DFT results

In4NPSbAs in I-4, #82 | r²SCAN50 | mixing energy relative to In4NPAs2 and In4NPSb2 in the I-4 structure -3.002 meV atom⁻¹